Computed values

At the DFT (PBEsol) level, Ra2SH2 (I4/mmm) shows an average volume per atom of 23.9 Å3/atom. According to MACE-MPA-0 (machine-learned potential), Sr4MgO5 (I4/mmm, tetragonal) has an average volume per atom of 16.4 Å3/atom. According to SevenNet-0 (machine-learned potential), NbMn8Ru3 (P3m1) has an E_form of -0.08 eV/atom. According to PET-OMat-S (machine-learned potential), FePd3Ag (Cmcm, orthorhombic) has an average volume per atom of 15.2 Å3/atom. At the PET-OMAD-S (machine-learned potential) level, Al2GaSb2As (I4mm, tetragonal) shows an E_form of -0.01 eV/atom. At the hybrid DFT (HSE06) level, Ba2Pd3O5 (Cmmm, orthorhombic) (external pressure of 20 GPa) (remark: doubtful) shows a calculated E_gap of 0.62 eV. At the HSE06+D3(BJ) level, C3H3N3S3 (P-1) (at 2 GPa) shows a calculated direct band gap of 2.922 eV. At the hybrid DFT (HSE06) level, ordered Sn0.5Ge0.5Se (R-3m, rhombohedral) (uniaxial strain ∥ [11-20]: +3%, transverse dimensions constant) shows a calculated E_gap of 0.00 eV. According to DFT (r2SCAN), Sn4SSe2Te (R3m, rhombohedral) (remark: doubtful: the gap is so narrow that the bands may be inverted) has a conduction-band effective mass of 0.15 mₑ. According to AM05, K2CdSnBr6 (R3) has a bulk modulus B0 of 22 GPa. According to DFT-LDA, Mn3N2 (I4/mmm, tetragonal) ((001) biaxial strain, ε = +2%) (remark: not the ground state) has a magnetic moment of 1.23 μB/atom. At the hybrid DFT (HSE06) level, TbPd4Au (F-43m, cubic) shows a N(E) within ~0.2 eV of EF of 0.377 states/eV per atom, a spin polarisation of the electronic states near the Fermi level of -6.00 % and a largest single-site spin moment (m_max) of 5.934 Bohr magnetons.